Simulation summary

[HSE06 hybrid DFT] Cd₂Sn₂AsSb₃ [#5], Bi on the Cd site, 1 out of 8: calculated electronic gap between occupied and empty levels = 0.000 eV
[OFR2] Li₂Ba₂ThS₅ [#12]: calculated band gap E_g = 2.03 eV
[r2SCAN+D3(BJ)] Sc₂Br₂Cl [#12], neutral Li interstitial defect, 30-atom supercell (remark: doubtful): cell spin magnetic moment = 0.361 μB, largest atomic spin magnetic moment = 0.099 μB
[r2SCAN meta-GGA] InAlPSb [#25], Sn on the In site (site 3 of 3), 1 out of 6: cell length a = 4.304 Å, b-axis length = 4.261 Å, volume change per atom = 0.805 %